Simulation summary

Within r2SCAN, neutral antisite Pt on the Y sublattice in orthorhombic Y₂PtPd₅ (space group Pbam, No. 55) (32-atom cell, chemical potentials of the pure elements) (remark: doubtful: it includes the strain energy of another functional's geometry) is found to have a formation energy of 3.57 eV.
Within HSE06, a neutral Ta vacancy defect in monoclinic TaPt₄ (space group C2/m, No. 12) (Pt-rich limit, 30-atom supercell) (remark: doubtful: it includes the strain energy of another functional's geometry) is found to have a formation energy of 1.70 eV.
Within PBEsol, neutral antisite Sb on the P sublattice (site 3 of 4) in monoclinic Ga₇P₄Sb₃ (space group Cm, No. 8) (42-atom cell, chemical potentials of the pure elements) is found to have a formation energy of 0.45 eV.
A neutral Se self-interstitial in trigonal Cd₈Se₅Te₃ (space group P3m1, No. 156) (48-atom cell, chemical potentials of the pure elements) was studied in PBEsol, where its formation energy equals 1.25 eV.
A neutral P vacancy defect (site 2 of 2) in trigonal Al₆P₂AsSb₃ (space group P3m1, No. 156) (48-atom cell, chemical potentials of the pure elements) was studied in optB88-vdW (remark: doubtful: it includes the strain energy of another functional's geometry), where its formation energy equals 3.00 eV.
A neutral Ni vacancy defect in cubic Ca₃Ni₄Sn₄ (space group I4̄3m, No. 217) (33-atom cell, chemical potentials of the pure elements) was studied in BEEF-vdW (remark: doubtful: it includes the strain energy of another functional's geometry), where its formation energy equals 0.56 eV.
Within HSE06, a neutral Ti vacancy (11-fold site) in Ti6CoS2 (space group P31m) (27-atom cell, from the pure elements) (remark: doubtful: it includes the strain energy of another functional's geometry) is found to have a formation energy of 2.16 eV.
Neutral antisite W on the Te sublattice (site 2 of 2) in hexagonal W₂MoSe₂Te₄ (space group P6̄m2, No. 187) (36-atom cell, chemical potentials of the pure elements) was studied in LDA (remark: doubtful: it includes the strain energy of another functional's geometry), where its formation energy equals 4.78 eV.
Within r2SCAN, a neutral Rh vacancy defect in tetragonal MgY₂Rh (space group P4/mmm, No. 123) (32-atom cell, chemical potentials of the pure elements) is found to have a formation energy of 1.89 eV.
Within HSE06, neutral antisite Ru on the Cu sublattice in tetragonal Ru₂NiCu (space group P4/mmm, No. 123) (36-atom cell, chemical potentials of the pure elements) (remark: doubtful: it includes the strain energy of another functional's geometry) is found to have a formation energy of -0.04 eV.
A neutral Ge vacancy (site 3 of 5) in Sn2Ge5Si (space group Pmm2) (32-atom cell, from the pure elements) was studied in PET-OMat-S (machine-learned potential), where its formation energy equals 2.13 eV.
Within PBEsol, neutral antisite Pd on the Hf sublattice in tetragonal HfPd₆In (space group P4/mmm, No. 123) (32-atom cell, chemical potentials of the pure elements) is found to have a formation energy of 4.25 eV.
Neutral O in an interstitial position in hexagonal CaPt₃B (space group P6̄m2, No. 187) (30-atom cell, chemical potentials of the pure elements) was studied in LDA (remark: doubtful: it includes the strain energy of another functional's geometry), where its formation energy equals -1.43 eV.
A neutral Zn vacancy defect (site 1 of 3) in monoclinic CdHg₂Zn₃Te₆ (space group Cm, No. 8) (36-atom cell, chemical potentials of the pure elements) was studied in LDA (remark: doubtful: it includes the strain energy of another functional's geometry), where its formation energy equals 2.29 eV.
A neutral Sb vacancy defect (site 1 of 2) in monoclinic B₇P₄AsSb₂ (space group Cm, No. 8) (28-atom cell, chemical potentials of the pure elements) was studied in r2SCAN+D3(BJ) (remark: doubtful: it includes the strain energy of another functional's geometry), where its formation energy equals 4.12 eV.
Within r2SCAN, a neutral Ga-on-Te antisite (next to 1 Ga and 5 In) in In5Ga3Te8 (space group I4/mmm) (32-atom cell, from the pure elements) is found to have a formation energy of 1.05 eV.
A neutral Y vacancy defect (14-fold site) in tetragonal Y₃NbRu₄ (space group P4/mmm, No. 123) (32-atom cell, chemical potentials of the pure elements) was studied in BEEF-vdW (remark: doubtful: it includes the strain energy of another functional's geometry), where its formation energy equals 4.05 eV.
Within SevenNet-l3i5 (machine-learned potential), neutral antisite As on the Sn sublattice in tetragonal SnSi₂As₄ (space group P4̄2m, No. 111) (28-atom cell, chemical potentials of the pure elements) is found to have a formation energy of 0.31 eV.
Neutral O in an interstitial position in orthorhombic Zr₄AlN₂ (space group Cmcm, No. 63) (28-atom cell, chemical potentials of the pure elements) was studied in r2SCAN+D3(BJ)-ATM, where its formation energy equals -4.00 eV.
Within HSE06, a neutral N vacancy defect (site 4 of 8) in monoclinic ScGa₅Al₂N₈ (space group Cm, No. 8) (32-atom cell, chemical potentials of the pure elements) (remark: doubtful: it includes the strain energy of another functional's geometry) is found to have a formation energy of 4.88 eV.
Within r2SCAN, neutral antisite Rh on the Ge sublattice in monoclinic Mg₂RhAl₄Ge₂ (space group C2/m, No. 12) (36-atom cell, chemical potentials of the pure elements) (remark: doubtful) is found to have a formation energy of -1.47 eV.
Neutral antisite Al on the Co sublattice (site 3 of 3) in orthorhombic FeCo₅Al₆ (space group Cmmm, No. 65) (36-atom cell, chemical potentials of the pure elements) was studied in SevenNet-0 (machine-learned potential), where its formation energy equals 1.17 eV.
A neutral Ru vacancy defect in rhombohedral La₂RuSi (space group R3m, No. 160) (28-atom cell, chemical potentials of the pure elements) was studied in r2SCAN+SOC (remark: doubtful: it includes the strain energy of another functional's geometry), where its formation energy equals 1.76 eV.
A neutral Mg vacancy defect (site 2 of 5) in tetragonal Mg₁₂AuIn₃ (space group P4/mmm, No. 123) (32-atom cell, chemical potentials of the pure elements) was studied in PBEsol, where its formation energy equals 0.79 eV.
Neutral antisite W on the Li sublattice in trigonal Li₂WF₆ (space group P3̄1m, No. 162) (27-atom cell, chemical potentials of the pure elements) was studied in LDA, where its formation energy equals 9.06 eV.
A neutral B vacancy defect in tetragonal Ti₂FeRh₅B₂ (space group P4/mbm, No. 127) (40-atom cell, chemical potentials of the pure elements) was studied in PET-OMat-S (machine-learned potential), where its formation energy equals 0.86 eV.
Neutral antisite Ga on the In sublattice in tetragonal InGa₃P₂As₂ (space group P4̄m2, No. 115) (32-atom cell, chemical potentials of the pure elements) was studied in HSE06 (remark: doubtful: it includes the strain energy of another functional's geometry), where its formation energy equals -0.38 eV.
Neutral F in an interstitial position in monoclinic In₂Ga₂PAs₃ (space group Pm, No. 6) (32-atom cell, chemical potentials of the pure elements) was studied in PBEsol+D3(BJ) (remark: doubtful: it includes the strain energy of another functional's geometry), where its formation energy equals -2.25 eV.
Within r2SCAN+SOC, a neutral N interstitial in La2PtAl3 (space group R-3m) (24-atom cell, from the pure elements) is found to have a formation energy of -0.87 eV.
Within r2SCAN, neutral antisite Pt on the Rh sublattice in tetragonal RhPt (space group I4₁/amd, No. 141) (Pt-rich limit, 32-atom supercell) is found to have a formation energy of 0.02 eV.
A neutral S vacancy defect (site 1 of 2) in trigonal Zr₃S₄Se₂ (space group P3̄m1, No. 164) (36-atom cell, chemical potentials of the pure elements) was studied in r2SCAN+D3(BJ), where its formation energy equals 4.29 eV.
Within r2SCAN, neutral antisite Ru on the Al sublattice (next to 4 Rh and 4 Ru) in tetragonal Ru₂Rh₃CoAl₆ (space group I4/mmm, No. 139) (24-atom cell, chemical potentials of the pure elements) (remark: doubtful) is found to have a formation energy of 2.95 eV.